Calculated properties

* ZnTiO2Cl2 (space group Pmm2, orthorhombic), freestanding sheet, 3-layer stack: PBE+D3(BJ) cleavage energy E_cl 0.25 J/m^2
* Sn2GeSe6 (space group P-31m, trigonal), freestanding sheet, 2-layer stack: PBE+D3(BJ) cleavage energy E_cl 0.36 J/m^2